When ordered In0.5Al0.5Sb (R3m, #160) (strained +2.25% in shear between [11-20] and [0001]) is calculated with PBE, the lowest optical-branch frequency at the BZ center (negative for an imaginary mode) is 39.82 cm-1.
When HfZrS4 (P-3m1) is calculated with PBE+D3(BJ), the lowest optical-branch frequency at the BZ center (negative for an imaginary mode) is 29.57 cm-1 and the mean electronic dielectric constant ε_∞ is 9.611.
We ran MACE-MPA-0 (machine-learned potential) on Mg2Sn2GeO8 (C2/m, #12) and found that its lowest optical-branch frequency at the BZ center (negative for an imaginary mode) is 71.88 cm-1.
When HfSi5N8 (R-3m) is calculated with PBEsol, the lowest optical-branch frequency at the BZ center (negative for an imaginary mode) is 100.6 cm-1, the mean electronic dielectric constant ε_∞ is 6.327 and the directionally averaged long-wavelength refractive index is 2.515.
When InSbS2 (P-6m2, #187) is calculated with PBEsol, the lowest optical-branch frequency at the BZ center (negative for an imaginary mode) is -40.30 cm-1.
We ran PBE on HgZnSeTe (R3m, #160) (under uniaxial strain of -2% in the [0001] direction) and found that its lowest optical-branch frequency at the BZ center (negative for an imaginary mode) is 29.50 cm-1.
When 2H delafossite copper indium oxide (under uniaxial strain of +2% in the [0001] direction) is calculated with PET-OMAD-S (machine-learned potential), the lowest optical-branch frequency at the BZ center (negative for an imaginary mode) is 35.45 cm-1.
We ran CHGNet 0.3.0+D3(BJ) (machine-learned potential) on hexagonal potassium bismuthide (P63/mmc, #194) (constrained to the K3Sb lattice) and found that its lowest optical-branch frequency at the BZ center (negative for an imaginary mode) is 27.73 cm-1.
We ran PBE on zinc-blende beryllium sulfide (F-43m, #216) (under uniaxial strain of -1% in the [001] direction) and found that its lowest optical-branch frequency at the BZ center (negative for an imaginary mode) is 559.3 cm-1, its mean electronic dielectric constant ε_∞ is 5.269, its directionally averaged long-wavelength refractive index is 2.296 and its linear birefringence (e-ray index minus o-ray index) is -0.009.
We ran GFN1-xTB (tight binding) on GaB5N4As2 (P3m1) and found that its lowest optical-branch frequency at the BZ center (negative for an imaginary mode) is -30.69 cm-1.
We ran MACE-MPA-0 (machine-learned potential) on GeTeO4 (Cmmm) and found that its lowest optical-branch frequency at the BZ center (negative for an imaginary mode) is -163.0 cm-1.
We ran PBE on rubidium hydroxide (Cmcm, #63) ((001)-plane biaxial strain: -1%) and found that its lowest optical-branch frequency at the BZ center (negative for an imaginary mode) is -191.2 cm-1.
We ran PET-OMAD-S (machine-learned potential) on Pd3Cd3As2 (Pm, #6) (remark: doubtful: it relaxed to a cell whose proportions differ from the given one's by over 8%) and found that its lowest optical-branch frequency at the BZ center (negative for an imaginary mode) is 63.36 cm-1.
When Co2WTeO8 (P2, #3) is calculated with SevenNet-l3i5 (machine-learned potential), the lowest optical-branch frequency at the BZ center (negative for an imaginary mode) is 105.8 cm-1.
When BaCu2S2 (I4/mmm) (+2% uniaxial strain along [100], other dimensions held) is calculated with PBEsol, the lowest optical-branch frequency at the BZ center (negative for an imaginary mode) is 71.78 cm-1.
When ordered Mg0.5Cd0.5 (Fd-3m, #227) is calculated with PBE, the lowest optical-branch frequency at the BZ center (negative for an imaginary mode) is 93.18 cm-1.
We ran PET-OMat-S (machine-learned potential) on an isolated sheet of ordered Hf0.5Ti0.5Se2 (constrained to the HfZrSe4 lattice) and found that its lowest optical-branch frequency at the BZ center (negative for an imaginary mode) is -116.1 cm-1.
When FePtNi6 (P4/mmm, #123) is calculated with PET-OMat-S (machine-learned potential), the lowest optical-branch frequency at the BZ center (negative for an imaginary mode) is 115.8 cm-1.
We ran PET-OMat-S (machine-learned potential) on Si5C3Ge2 (R3m) and found that its lowest optical-branch frequency at the BZ center (negative for an imaginary mode) is -29.91 cm-1.
We ran PET-OMat-S (machine-learned potential) on Pd2CuSn (P3m1) and found that its lowest optical-branch frequency at the BZ center (negative for an imaginary mode) is 65.22 cm-1.
We ran PBEsol on ScTaC2 (R-3m, #166) and found that its lowest optical-branch frequency at the BZ center (negative for an imaginary mode) is 192.0 cm-1.
We ran PET-OMat-S (machine-learned potential) on ordered ZnS0.2Te0.8 (R3m, #160) and found that its lowest optical-branch frequency at the BZ center (negative for an imaginary mode) is 28.49 cm-1.
We ran PBE on W3Re (P2/m, #10) and found that its lowest optical-branch frequency at the BZ center (negative for an imaginary mode) is 104.4 cm-1.
When WMoS2Se2 (P-6m2, #187) is calculated with r2SCAN+D3(BJ)-ATM, the lowest optical-branch frequency at the BZ center (negative for an imaginary mode) is 23.46 cm-1.
We ran LDA on titanium monosilicide (Cmmm, #65) and found that its lowest optical-branch frequency at the BZ center (negative for an imaginary mode) is 145.9 cm-1.
When Ba2RuSnO6 (P4/mmm, #123) is calculated with PBEsol, the lowest optical-branch frequency at the BZ center (negative for an imaginary mode) is 92.41 cm-1.
When HfGeO4 (P-4m2) is calculated with PBE, the lowest optical-branch frequency at the BZ center (negative for an imaginary mode) is 30.59 cm-1.
When an isolated sheet of indium(III) chloride (constrained to the InBr3 lattice) is calculated with PET-OMAD-S (machine-learned potential), the lowest optical-branch frequency at the BZ center (negative for an imaginary mode) is 64.15 cm-1.
We ran LDA on Ti2N2ClBr (Pmm2, #25) ((001)-plane biaxial strain: -1.5%) and found that its lowest optical-branch frequency at the BZ center (negative for an imaginary mode) is 79.76 cm-1.
When ordered Si0.5Ge0.5 (Pmma, #51) ((100)-plane biaxial strain: +2.4%, cell clamped out of plane) is calculated with PET-MAD-S 1.6 (machine-learned potential), the lowest optical-branch frequency at the BZ center (negative for an imaginary mode) is 115.9 cm-1.
We ran MACE-MPA-0 (machine-learned potential) on CaF2-type cobalt disilicide and found that its lowest optical-branch frequency at the BZ center (negative for an imaginary mode) is 314.4 cm-1.
When HfZr2TiO8 (I-42m, #121) ((110)-plane biaxial strain: -1%) is calculated with MACE-MPA-0 (machine-learned potential), the lowest optical-branch frequency at the BZ center (negative for an imaginary mode) is 73.69 cm-1.